According to CCSD(T)//ωB97X-D3(BJ), the gas-phase ion-pair formation e⁻ + SeMe(SH) → SeMe⁺ + SH⁻ + e⁻ (remark: not checked against measurements) has a thermochemical onset at 0 K of 8.98 eV. According to ωB97M-V//ωB97X-D3(BJ), gaseous Rh(EtCp)(C2H4)2 (name: (ethylcyclopentadienyl)bis(ethylene)rhodium) (remark: the ion is at best metastable) has a Rh 4d contribution to the orbital occupied by the extra electron at the optimized anion geometry of 47 %, a C 2p contribution to the orbital occupied by the extra electron at the optimized anion geometry of 46 % and a root-mean-square radius of the excess electron's orbital at the optimized anion geometry of 2.1 Å. At the LC-ωPBE-D3(BJ)/SMD//B3LYP-D4 level, the silicon nitride wet-etch step in which aqueous H3O⁺ breaks the Si-N bond of the model cluster Si(NH2)2F-NH2 by acid hydrolysis (3 extra explicit H2O, [etchant] = 1 M, associative pathway) (remark: this method missed its lab check) shows a G(reactant complex) − G(separated reactants) at 25 °C of -4.7 kJ mol⁻¹, a relative Gibbs energy of TS1 (Si-O formation, 25 °C, separated reactants taken as zero) of 8.7 kJ mol⁻¹, a free-energy difference at 25 °C (first intermediate, an adduct, minus separated reactants) of -24.2 kJ mol⁻¹, a second-intermediate free energy referenced to the free reactants (adduct, 25 °C) of -24.2 kJ mol⁻¹, a free energy of adduct intermediate IM3 with respect to the isolated reactants at 25 °C of -18.0 kJ mol⁻¹ and a Gibbs free energy change from the separated reactants to the fourth intermediate (an adduct) at 25 °C of -82.4 kJ mol⁻¹. According to DFT-r2SCAN, an O vacancy (charge +1; the missing O was bonded to 1 In, 1 Ga and 2 Zn; nearest metals Zn at 1.6 Å, Ga at 1.9 Å, Zn at 2.3 Å, In at 3.0 Å and Ga at 3.2 Å) in non-crystalline InGaZnO4 (remark: not checked against measurements; a learned potential made the glass; the structure isn't a minimum in HSE06; this form is never the stable one in HSE06) has an overall ESR hyperfine broadening from In, Ga and H nuclei (standard deviation σ) of 45.8 mT, a root-mean-square width of the entire electron spin resonance spectrum arising from indium, gallium and hydrogen hyperfine interactions (neglecting the nucleus that broadens it most) of 11.6 mT and a normalized participation ratio of the spin density (~170-atom cell) of 0.049.